DFT results

* gas-phase reaction W(nPr)F5 → WF5 + nPr: PBE0-D3(BJ) r(W-C), leaving ligand, reactant geometry 2.103 Å, Wiberg-Mayer bond order to the leaving group (total) 0.90, relaxed force constant (1/compliance constant) of the scissile bond 219 N/m, Q_Bader(L), L = leaving ligand, reactant geometry -0.17 e, electronic dissociation energy to frozen fragments 298 kJ/mol
* gaseous MoCl2Br3⁺, cation of: tribromodichloromolybdenum: ωB97M-V//ωB97X-D3(BJ) (remark: a ground state's spin is unsure) spin degeneracy of the electronic ground state 1
* loss of OH from GeCl(OH)₃ to give GeCl(OH)₂ in the gas phase: r²SCAN-D4//ωB97X-D3(BJ) (remark: not checked against measurements) dissociation energy at 0 K 4.12 eV
* the aqueous cleavage of the Si-O bond of Si(OH)3-OH by H2F3⁻, 3 further explicit waters, etchant at 1 mol/L, associative path: LC-ωPBE-D3(BJ)/SMD//B3LYP-D4 (remark: this method missed its lab check) G_rel of the reactant complex (RC) at 25 °C, with the infinitely separated reactants set to zero 18.8 kJ/mol, Gibbs energy of activation for TS1 measured from the separated reactants (Si-F formation and H transfer, 25 °C) 54.7 kJ/mol, Gibbs free energy of the intermediate (adduct) relative to the separated reactants at 25 °C 24.7 kJ/mol, relative free energy of TS2 at 25 °C (Si-O cleavage, separated reactants taken as zero) 32.0 kJ/mol, ΔG of the product complex vs. separated reactants (25 °C) -3.3 kJ/mol
* Co [P6₃/mmc, hexagonal], (0001) cleavage with Pd replacing Co atoms at the fracture plane, Pd coverage 4.78 atoms nm⁻² or 1 per 4 primitive 1×1 cells, no net cell charge, cleavage through a 1.98 Å interlayer gap: PBEsol (remark: not checked against measurements) change in the work of rigid separation from the pure host value, per palladium atom -0.54 eV, ideal cleavage strength (rigid separation) 34.1 GPa, change in peak cohesive stress (σ_max − σ_max,pure)/σ_max,pure -6.0 %
* gaseous TaCl4F in the saturated vapor over solid Ta4Cl16F4, molecular crystal, space group I-4, 1 formula unit per primitive cell: rev-vdW-DF2 (remark: this method missed its lab check on differences between like compounds; melting and decomposition are ignored; this functional's sublimation energies depend on the pseudopotentials) vapour-phase mole fraction at the temperature where the vapour pressure reaches 1 Torr 1
* monoclinic ZrO₂, O vacancy, O site with CN = 3, q = +2, excl. free-carrier scattering, direction-averaged: r²SCAN + T-matrix and Boltzmann transport (remark: this method missed its lab check on dopants that give free carriers; the defect's scattering is probably a little low; the host's anharmonic force constants fit less well than usual; a lower structure may have been missed; this charge state may not be the stable one) number density of defects degrading the 300 K lattice thermal conductivity by 10% 5.5e+19 cm^-3, number density of defects degrading the 300 K lattice thermal conductivity by 50% 8.9e+20 cm^-3
* gas-phase dissociation Si(O)MeCl → SiOCl + CH3: ωB97M-V//ωB97X-D3(BJ) (remark: not checked against measurements) dissociation energy at 0 K 3.70 eV
* Sc–O bond cleavage in Sc(OH)F(H₂O)-OSc(OH)₂(H₂O) (a cluster model of Sc₂O₃) by F⁻ in aqueous solution, 3 extra explicit H2O, [etchant] = 1 M, incoming ligand coordinates to the metal first: PBE0-D3(BJ)/SMD//B3LYP-D4 (remark: this method missed its lab check; includes the metal's uptake of water; the metal may hold too few waters; forms with a further bridge, which can be much lower, were left out) G_rel of the reactant complex (RC) at 25 °C, with the infinitely separated reactants set to zero -42.8 kJ/mol, ΔG‡(TS1) vs. separated reactants (Sc–F formation, 25 °C) -2.9 kJ/mol, ΔG of the intermediate vs. separated reactants (bond intact, new ligand other than H2O on the metal, 25 °C) -70.3 kJ/mol, relative free energy of TS2 at 25 °C (Sc-O cleavage, separated reactants taken as zero) -25.0 kJ/mol, ΔG of the product complex vs. separated reactants (25 °C) -44.4 kJ/mol
* free pair of neutral silicon and rhodium atoms, lowest-energy spin-unrestricted solution found: scalar-relativistic r²SCAN N_α − N_β at R = 0.2 Å 1, N_α − N_β at R = 0.25 Å 1, N_α − N_β at R = 0.3 Å 1, N_α − N_β at R = 0.35 Å 3, N_α − N_β at R = 0.4 Å 3, N_α − N_β at R = 0.45 Å 3
* second transition state in the aqueous cleavage of the Si-C bond of Si(OH)3-CH2SiH3 (a cluster model of SiC or SiCO) by HF2⁻, 4 further explicit waters, etchant at 1 mol/L, associative path; at this point: Si-C breaks and 3 H transfers: ωB97M-V/SMD//B3LYP-D4 Wiberg bond index of the Si–C bond to the leaving group 0.14, IAO atomic charge at the Si centre 1.96 e, leaving-carbon IAO charge -1.23 e
* reaction of adsorbed NH with adsorbed O to give adsorbed OH and adsorbed N on the Si-terminated (112) surface of tetragonal MoSi₂: harmonic transition-state theory on optB88-vdW//rev-vdW-DF2 (remark: the same calculation in rev-vdW-DF2 missed its lab check on barriers; the surface itself rearranges) log10 of the reverse rate constant in s⁻¹ at 300 °C, per site at unit coverages 7.3